First-principles data

r²SCAN+SOC gives Ga3AlSbP2N in Pmm2 a formation energy of -0.40 eV atom⁻¹.
rVV10 predicts that MgZnHgCl6 in Cm has a VRH shear modulus G of 9.56 GPa, a VRH Young's modulus of 25.59 GPa, a max. Γ phonon freq. (computed cell) of 295.9 cm-1, a mixing energy relative to MgHg2Cl6 and MgZn2Cl6 in the C2/m structure of 7.430 meV atom⁻¹ and a polycrystalline Poisson's ratio ν (Hill average) of 0.338.
DFT (PBEsol) predicts that RhPt in I4_1/amd has a volume of 14.3 A^3/atom.
SCAN predicts that Ca2LaAl9 in R-3m has a density of states N(E) averaged over approximately EF ± 0.4 eV of 0.429 states/eV per atom.
DFT (PBEsol) gives Fe2BiSbO8 in Immm (remark: not the ground state; doubtful) a VRH shear modulus G of 70.75 GPa, a VRH Young's modulus of 183.9 GPa, a max. Γ phonon freq. (computed cell) of 651.4 cm-1, a polycrystalline Poisson's ratio ν (Hill average) of 0.299, a polycrystalline P-wave velocity of 5.919 km s⁻¹ and a transverse wave speed cT in a polycrystalline solid of 3.166 km s⁻¹.
hybrid DFT (HSE06) gives Ti3Cu2NiGaAl2 in Amm2 a calculated bandgap energy of 0.00 eV.
hybrid DFT (HSE06) predicts that Sc3C2 in P-3m1 has a frequency of the lowest Γ-point optical mode (negative values denote imaginary frequencies) of 133.4 cm-1.
PET-OMat-S (machine-learned potential) predicts that Ba6SnPb2Ge3 in C2 has a B0 of 26 GPa.